Calculated properties

Q: What does HSE06 give for TlTaW2Se6 (P-62m, no. 189)?
A: The calculated least direct gap is 1.53 eV.

Task: estimate the HSE06 result for K2NaInP2 (Ibam, no. 72).
Answer: calculated least direct gap 1.91 eV

Q: What does HSE06 give for BaPbTi2O6 (Amm2, no. 38)?
A: The calculated least direct gap is 3.94 eV and the calculated band gap with spin-orbit coupling is 3.67 eV.

Q: What does HSEsol give for Ag4SeO4 (I-4, no. 82)?
A: The calculated least direct gap is 0.47 eV, the density is 6.69 g/cm³ and the energy above competing phases is 66 meV/atom.

Task: estimate the HSE06 result for PbGe3O8 (Cmmm, no. 65).
Answer: calculated least direct gap 2.20 eV and calculated band gap with spin-orbit coupling 2.22 eV

Task: estimate the HSE06+D3 result for PF3 (R-3, no. 148).
Answer: calculated least direct gap 7.10 eV, density 1.95 g/cm³ and energy above competing phases 35 meV/atom

Q: What does r²SCAN give for Sc2(SeO3)3 (P6_3/m, no. 176)?
A: The calculated least direct gap is 4.62 eV and the calculated band gap with spin-orbit coupling is 4.48 eV.

Q: What does HSE06 give for KAg3Sn4Si6As12 (R3m, no. 160)?
A: The calculated least direct gap is 0.66 eV.

Task: estimate the HSEsol result for MnCrVO6 (P-42_1m, no. 113).
Answer: calculated least direct gap 1.59 eV, density 5.07 g/cm³ and energy above competing phases 56 meV/atom

Q: What does r2SCAN+rVV10 give for TlCu3In6GeTe13 (R3)?
A: The calculated least direct gap is 0.60 eV.

Q: What does HSE06 give for Cs2BiSb (P2_12_12_1, no. 19)?
A: The calculated least direct gap is 0.95 eV and the calculated band gap with spin-orbit coupling is 0.70 eV.

Q: What does HSE06 give for La3Cu3BiSb3 (R3c, no. 161)?
A: The calculated least direct gap is 0.53 eV, the density is 8.03 g/cm³ and the energy above competing phases is 1 meV/atom.

Task: estimate the r²SCAN result for half-Heusler YAuSn.
Answer: calculated least direct gap 1.10 eV

Q: What does HSE06 give for La3Au3Bi2Sb2 (I2_13, no. 199)?
A: The calculated least direct gap is 0.87 eV, the density is 10.26 g/cm³ and the energy above competing phases is 1 meV/atom.

Task: estimate the HSE06 result for Cu4CdZnO8 (F-43m, no. 216).
Answer: calculated least direct gap 1.95 eV

Q: What does HSE06 give for CsGaCl3 (Fm-3m, no. 225)?
A: The calculated least direct gap is 3.05 eV.

Q: What does HSE06 give for MgInAsSe (Pmm2, no. 25)?
A: The calculated least direct gap is 1.19 eV and the density is 4.41 g/cm³.

Task: estimate the HSE06 result for PbDyBi3Si3O13 (P63) (remark: 4f levels left out).
Answer: calculated least direct gap 5.10 eV

Q: What does HSE06 give for pyrochlore Lu2Ge2O7?
A: The calculated least direct gap is 5.50 eV, the calculated band gap with spin-orbit coupling is 5.29 eV, the density is 8.53 g/cm³ and the energy above competing phases is 6 meV/atom.

Task: estimate the HSE06 result for MnGe2O6 (Pnnm).
Answer: calculated least direct gap 2.98 eV, calculated band gap with spin-orbit coupling 2.97 eV, density 5.92 g/cm³ and energy above competing phases 0 meV/atom

Q: What does HSE06 give for Cs2AuIn3Te6 (C2/c, no. 15)?
A: The calculated least direct gap is 1.70 eV and the calculated band gap with spin-orbit coupling is 1.47 eV.

Q: What does HSE06 give for CdGeS (Pmn2_1, no. 31)?
A: The calculated least direct gap is 1.05 eV.

Task: estimate the HSE06 result for CaGa2O4 (Cmcm, no. 63).
Answer: calculated least direct gap 4.33 eV and calculated band gap with spin-orbit coupling 4.33 eV

Q: What does HSE06 give for CaAgBiTe3 (R3m, no. 160)?
A: The calculated least direct gap is 1.04 eV.

Task: estimate the r²SCAN result for SiSe2 (I-4).
Answer: calculated least direct gap 2.94 eV

Task: estimate the r2SCAN+U result for BaNiO2 (P6/mmm).
Answer: calculated least direct gap 1.34 eV

Q: What does HSE06 give for CaGeN2 (Pca2_1, no. 29)?
A: The calculated least direct gap is 3.85 eV.

Q: What does r²SCAN give for Si2BP (I-42d, no. 122)?
A: The calculated least direct gap is 0.55 eV.

Task: estimate the r²SCAN result for NaSiAsTe (Pca2_1, no. 29).
Answer: calculated least direct gap 1.98 eV

Task: estimate the HSE06 result for Li2ZrS3 (C2/m, no. 12).
Answer: calculated least direct gap 2.36 eV and calculated band gap with spin-orbit coupling 2.28 eV

Task: estimate the HSE06 result for Hf4TeO11 (P-1, no. 2).
Answer: calculated least direct gap 4.23 eV and density 7.16 g/cm³

Q: What does HSE06 give for CrMoO6 (P2_1/c, no. 14)?
A: The calculated least direct gap is 3.30 eV and the calculated band gap with spin-orbit coupling is 3.30 eV.